Formula	Symmetry	Case	Functional	Remark	Result
ZnAl2ZrN4	Pm	-	PET-MAD-S 1.6+D3(BJ) (machine-learned potential)	-	ΔHf -1.31 eV/atom
Mo2AlSb3	P-4m2, no. 115	-	DFT-PBEsol	-	density of states N(E) averaged over approximately EF ± 0.2 eV 0.744 states/eV per atom; spin polarization P close to the Fermi level 30.79 %; maximum site-projected spin moment 0.397 Bohr magnetons; directionally averaged bare plasma frequency 2.565 eV; free-carrier plasma energy in the ab plane 2.670 eV; intraband plasma energy for polarisation parallel to the c axis 2.342 eV
RaCd2P2	P-3m1	-	WC	-	conduction-band effective mass 0.05 m_0
Ba2BO3Cl	P-3m1, no. 164	-	MACE-MPA-0 (machine-learned potential)	-	isotropic shear modulus μ (Hill approximation) 20.20 GPa; VRH Young's modulus 52.48 GPa; elastic modulus C11 94.23 GPa; elastic modulus C12 42.04 GPa; elastic modulus C13 21.86 GPa; elastic modulus C33 54.29 GPa
BaCd2S3	Immm, no. 71	-	DFT-PBEsol	doubtful	ε∞ (isotropic average) 7.985; static refractive index n(0) averaged over directions 2.826
MnRh2Sn	I4/mmm, no. 139	-	SevenNet-0 (machine-learned potential)	-	bulk modulus K 166 GPa
CaZn4Se4Te	Imm2, no. 44	-	WC	-	volume 26.2 Å^3/atom
TaVNi6	Cmmm	+3% uniaxial strain along [100]	DFT-HSE06	-	lowest q = 0 optical phonon frequency ν_opt (minus sign if imaginary) 108.8 cm⁻¹